First-principles data

CoRu(001) slab (#51), Co-terminated, with Ru beneath by r2SCAN → tensile surface stress averaged over directions 1.4 N/m